Computed values

1. C on Si's site with added H near the interface of pseudomorphic Si0.75Ge0.25 on Si(001), Si side of interface 1, d = 3.4 Å: TASK (remark: one site in one model; one charge is only metastable; the same calculation in HSE06 missed its lab check) +1/0 CTL relative to the Si0.75Ge0.25 VBM -0.24 eV